formula  system  functional  remark  minimum Ag-Cu distance [Å]  Bader-analysis charge state of the silver solute (negative = electrons gained) [e]  normal expansion relative to the clean grain boundary [Å]
Ag at the Σ3 (111)[1-10] symmetric tilt grain boundary (coherent twin) in fcc Cu  substituting for Cu, 3.01 solute atoms per nm²  DFT (r2SCAN)  the solute's site lies off the boundary plane  2.53  -0.18  0.11